Within PBE0-D3(BJ)//ωB97X-D3(BJ), gaseous SnFCl (name: chlorofluorotin) (remark: not checked against measurements) is found to have a VIE of 10.52 eV, a first adiabatic ionization energy of 10.32 eV, a vertical first electron affinity of 1.19 eV, an adiabatic electron affinity of 1.38 eV and an anion vertical detachment energy of 1.52 eV.